[PBE] Fe8CN (Fm-3m), neutral N vacancy, 40-atom cell: mean density of states in a window of roughly ±0.4 eV centred on E_F = 1.068 states/eV per atom, spin polarisation in the vicinity of the Fermi level = -41.78 %, net spin magnetisation per cell = 72.87 μB, largest local spin magnetic moment μ_spin = 3.011 μB
[PBEsol] vacancy-ordered double perovskite Cs₂HfCl₆, Te incorporated on the Cl sublattice, 1 of 24 replaced (remark: doubtful: it includes the strain energy of another functional's geometry): substitution energy E_sub = 3.7 eV
[PET-OMat-S (machine-learned potential)] InAlPAs (C2): average volume per atom = 25 A^3/atom
[HSE06@PBE] 2H-SiC (P63mc), (10-10) surface, 8.0 Å film, hydrogen-capped: electron affinity χ = 1.6 eV